Within DD-RSH-CAM, ruthenium in an interstitial position (Ruᵢ) in tetragonal perovskite barium titanate (remark: the perfect host is probably unstable at 0 K; a further charge may be stable; a lower state may be missing; this method missed its lab check) is found to have a maximum stable charge state of 4 e and a lowest stable charge state of 0.00 e.